DFT results

Crystal, Space group, Case, Functional, Remark, Result
Ga4As3N, P-43m, free holes, r2SCAN + SOC, "The undoped crystal's own electrons and holes change the coefficient by 10 μV/K or more up to 10²¹ per cm³ at 300 K, up to 10²¹ at 600 K and up to 10²¹ at 900 K, and the second set's often at heavier doping and lower temperature too. Those values hang on the overlap, and on giving electrons and holes the same relaxation time. r2SCAN can close a real gap. HSE06 gives these bands no gap", Seebeck coefficient at 600 K (doping 1e+18 per cm³) 24 μV/K; Seebeck coefficient at 600 K (doping 1e+19 per cm³) 26 μV/K; Seebeck coefficient at 600 K (doping 1e+20 per cm³) 47 μV/K; Seebeck coefficient at 600 K (doping 1e+21 per cm³) 103 μV/K
YMgCuP2, P3m1, electrons, r2SCAN + SOC, "The undoped crystal's own electrons and holes change the coefficient by 10 μV/K or more up to 10¹⁹ per cm³ at 600 K and up to 10²⁰ at 900 K, and the second set's often at heavier doping and lower temperature too. Those values, of which some even have their sign reversed, hang on the gap, and on giving electrons and holes the same relaxation time. r2SCAN usually makes a gap too narrow. HSE06 gives these bands a gap of 0.77 eV", Seebeck coefficient at 600 K (doping 1e+18 per cm³) -91 μV/K; Seebeck coefficient at 600 K (doping 1e+19 per cm³) -386 μV/K; Seebeck coefficient at 600 K (doping 1e+20 per cm³) -232 μV/K; Seebeck coefficient at 600 K (doping 1e+21 per cm³) -95 μV/K
H3O5LiS, Pna2_1, mobile electrons, r2SCAN + SOC, -, Seebeck coefficient at 600 K (doping 1e+18 per cm³) -515 μV/K; Seebeck coefficient at 600 K (doping 1e+19 per cm³) -319 μV/K; Seebeck coefficient at 600 K (doping 1e+20 per cm³) -139 μV/K
Ba3ZnNb2O9, P-3m1, electrons, r2SCAN + SOC, -, Seebeck coefficient at 600 K (doping 1e+18 per cm³) -711 μV/K; Seebeck coefficient at 600 K (doping 1e+19 per cm³) -514 μV/K; Seebeck coefficient at 600 K (doping 1e+20 per cm³) -327 μV/K; Seebeck coefficient at 600 K (doping 1e+21 per cm³) -168 μV/K
Rb2H3PO8Se, Pc, mobile electrons, r2SCAN + SOC, -, Seebeck coefficient at 600 K (doping 1e+18 per cm³) -533 μV/K; Seebeck coefficient at 600 K (doping 1e+19 per cm³) -337 μV/K; Seebeck coefficient at 600 K (doping 1e+20 per cm³) -155 μV/K; Seebeck coefficient at 600 K (doping 1e+21 per cm³) -36 μV/K
SrSi2O5, Cmce, mobile electrons, HSE06 + SOC, -, Seebeck coefficient at 600 K (doping 1e+18 per cm³) -480 μV/K; Seebeck coefficient at 600 K (doping 1e+19 per cm³) -285 μV/K; Seebeck coefficient at 600 K (doping 1e+20 per cm³) -115 μV/K
BeHg3S4, I-42m, free holes, HSE06 + SOC, -, Seebeck coefficient at 600 K (doping 1e+18 per cm³) 676 μV/K; Seebeck coefficient at 600 K (doping 1e+19 per cm³) 479 μV/K; Seebeck coefficient at 600 K (doping 1e+20 per cm³) 289 μV/K; Seebeck coefficient at 600 K (doping 1e+21 per cm³) 135 μV/K
SnMgAg2Se4, I-4, mobile electrons, HSE06 + SOC, -, Seebeck coefficient at 600 K (doping 1e+18 per cm³) -342 μV/K; Seebeck coefficient at 600 K (doping 1e+19 per cm³) -162 μV/K; Seebeck coefficient at 600 K (doping 1e+20 per cm³) -53 μV/K
CdNa2Cl4, Pbam, mobile electrons, r2SCAN + SOC, -, Seebeck coefficient at 600 K (doping 1e+18 per cm³) -478 μV/K; Seebeck coefficient at 600 K (doping 1e+19 per cm³) -283 μV/K; Seebeck coefficient at 600 K (doping 1e+20 per cm³) -114 μV/K
orthorhombic TiY2O5, -, mobile electrons, r2SCAN + SOC, -, Seebeck coefficient at 600 K (doping 1e+18 per cm³) -717 μV/K; Seebeck coefficient at 600 K (doping 1e+19 per cm³) -519 μV/K; Seebeck coefficient at 600 K (doping 1e+20 per cm³) -321 μV/K; Seebeck coefficient at 600 K (doping 1e+21 per cm³) -128 μV/K
SnSiF6, Fm-3m, holes, r2SCAN + SOC, -, Seebeck coefficient at 600 K (doping 1e+18 per cm³) 813 μV/K; Seebeck coefficient at 600 K (doping 1e+19 per cm³) 614 μV/K; Seebeck coefficient at 600 K (doping 1e+20 per cm³) 416 μV/K; Seebeck coefficient at 600 K (doping 1e+21 per cm³) 214 μV/K
SnCaSr, Pnma, mobile electrons, r2SCAN + SOC, "The undoped crystal's own electrons and holes change the coefficient by 10 μV/K or more up to 10¹⁸ per cm³ at 600 K and up to 10¹⁹ at 900 K, and the second set's often at heavier doping and lower temperature too. Those values hang on the gap, and on giving electrons and holes the same relaxation time. r2SCAN usually makes a gap too narrow. HSE06 gives these bands a gap of 0.64 eV", Seebeck coefficient at 600 K (doping 1e+18 per cm³) -468 μV/K; Seebeck coefficient at 600 K (doping 1e+19 per cm³) -297 μV/K; Seebeck coefficient at 600 K (doping 1e+20 per cm³) -158 μV/K; Seebeck coefficient at 600 K (doping 1e+21 per cm³) -81 μV/K
ruthenium diboride (RuB2), Pmmn, free holes, r2SCAN + SOC, "The undoped crystal's own electrons and holes change the coefficient by 10 μV/K or more up to 10²¹ per cm³ at 300 K, up to 10²¹ at 600 K and up to 10²¹ at 900 K, and the second set's often at heavier doping and lower temperature too. Those values, of which some even have their sign reversed, hang on the overlap, and on giving electrons and holes the same relaxation time. r2SCAN can close a real gap. HSE06 gives these bands no gap", Seebeck coefficient at 600 K (doping 1e+18 per cm³) -1 μV/K; Seebeck coefficient at 600 K (doping 1e+19 per cm³) -1 μV/K; Seebeck coefficient at 600 K (doping 1e+20 per cm³) -1 μV/K; Seebeck coefficient at 600 K (doping 1e+21 per cm³) 1 μV/K
BaSr2CaSb2O, I4mm, holes, r2SCAN + SOC, "The undoped crystal's own electrons and holes change the coefficient by 10 μV/K or more up to 10¹⁸ per cm³ at 900 K, and the second set's often at heavier doping and lower temperature too. Those values hang on the gap, and on giving electrons and holes the same relaxation time. r2SCAN usually makes a gap too narrow. HSE06 gives these bands a gap of 1.27 eV", Seebeck coefficient at 600 K (doping 1e+18 per cm³) 518 μV/K; Seebeck coefficient at 600 K (doping 1e+19 per cm³) 321 μV/K; Seebeck coefficient at 600 K (doping 1e+20 per cm³) 142 μV/K; Seebeck coefficient at 600 K (doping 1e+21 per cm³) 49 μV/K
TbKS2, R-3m, free holes, r2SCAN + SOC, -, Seebeck coefficient at 600 K (doping 1e+18 per cm³) 634 μV/K; Seebeck coefficient at 600 K (doping 1e+19 per cm³) 437 μV/K; Seebeck coefficient at 600 K (doping 1e+20 per cm³) 252 μV/K; Seebeck coefficient at 600 K (doping 1e+21 per cm³) 107 μV/K
hafnium carbodiimide (Hf(CN2)2), Pbcn, mobile electrons, HSE06 + SOC, -, Seebeck coefficient at 600 K (doping 1e+18 per cm³) -645 μV/K; Seebeck coefficient at 600 K (doping 1e+19 per cm³) -448 μV/K; Seebeck coefficient at 600 K (doping 1e+20 per cm³) -262 μV/K; Seebeck coefficient at 600 K (doping 1e+21 per cm³) -128 μV/K
SnTiO4, Cmmm, free holes, HSE06 + SOC, -, Seebeck coefficient at 600 K (doping 1e+18 per cm³) 650 μV/K; Seebeck coefficient at 600 K (doping 1e+19 per cm³) 452 μV/K; Seebeck coefficient at 600 K (doping 1e+20 per cm³) 259 μV/K; Seebeck coefficient at 600 K (doping 1e+21 per cm³) 101 μV/K
Zn2LaPN4, I-42m, mobile electrons, r2SCAN + SOC, -, Seebeck coefficient at 600 K (doping 1e+18 per cm³) -445 μV/K; Seebeck coefficient at 600 K (doping 1e+19 per cm³) -252 μV/K; Seebeck coefficient at 600 K (doping 1e+20 per cm³) -95 μV/K
La2B4O9, P-1, electrons, r2SCAN + SOC, "The electrons are so heavy that they may hop rather than move in bands, which the calculation assumes", Seebeck coefficient at 600 K (doping 1e+18 per cm³) -821 μV/K; Seebeck coefficient at 600 K (doping 1e+19 per cm³) -623 μV/K; Seebeck coefficient at 600 K (doping 1e+20 per cm³) -424 μV/K; Seebeck coefficient at 600 K (doping 1e+21 per cm³) -223 μV/K
plattnerite (plumbic oxide), -, free holes, r2SCAN + SOC, "The undoped crystal's own electrons and holes change the coefficient by 10 μV/K or more up to 10²⁰ per cm³ at 300 K, up to 10²¹ at 600 K and up to 10²¹ at 900 K, and the second set's often at heavier doping and lower temperature too. Those values, of which some even have their sign reversed, hang on the overlap, and on giving electrons and holes the same relaxation time. r2SCAN can close a real gap. HSE06 gives these bands a gap of 0.07 eV", Seebeck coefficient at 600 K (doping 1e+18 per cm³) -21 μV/K; Seebeck coefficient at 600 K (doping 1e+19 per cm³) -20 μV/K; Seebeck coefficient at 600 K (doping 1e+20 per cm³) 3 μV/K; Seebeck coefficient at 600 K (doping 1e+21 per cm³) 122 μV/K
Na2B12H12, P21/c, holes, r2SCAN + SOC, "The holes are so heavy that they may hop rather than move in bands, which the calculation assumes", Seebeck coefficient at 600 K (doping 1e+18 per cm³) 852 μV/K; Seebeck coefficient at 600 K (doping 1e+19 per cm³) 653 μV/K; Seebeck coefficient at 600 K (doping 1e+20 per cm³) 455 μV/K; Seebeck coefficient at 600 K (doping 1e+21 per cm³) 256 μV/K
pyrochlore Ta2Sn2O7, -, mobile electrons, r2SCAN + SOC, -, Seebeck coefficient at 600 K (doping 1e+18 per cm³) -760 μV/K; Seebeck coefficient at 600 K (doping 1e+19 per cm³) -562 μV/K; Seebeck coefficient at 600 K (doping 1e+20 per cm³) -365 μV/K; Seebeck coefficient at 600 K (doping 1e+21 per cm³) -175 μV/K
K4Be3O5, C2/c, holes, HSE06 + SOC, "The holes are so heavy that they may hop rather than move in bands, which the calculation assumes", Seebeck coefficient at 600 K (doping 1e+18 per cm³) 842 μV/K; Seebeck coefficient at 600 K (doping 1e+19 per cm³) 644 μV/K; Seebeck coefficient at 600 K (doping 1e+20 per cm³) 446 μV/K; Seebeck coefficient at 600 K (doping 1e+21 per cm³) 250 μV/K
dicopper oxide (Cu2O), Imma, mobile electrons, r2SCAN + SOC, "The undoped crystal's own electrons and holes change the coefficient by 10 μV/K or more up to 10¹⁸ per cm³ at 300 K, up to 10¹⁹ at 600 K and up to 10¹⁹ at 900 K, and the second set's often at heavier doping and lower temperature too. Those values hang on the overlap, and on giving electrons and holes the same relaxation time. r2SCAN can close a real gap. HSE06 gives these bands a gap of 0.80 eV", Seebeck coefficient at 600 K (doping 1e+18 per cm³) -64 μV/K; Seebeck coefficient at 600 K (doping 1e+19 per cm³) -67 μV/K; Seebeck coefficient at 600 K (doping 1e+20 per cm³) -42 μV/K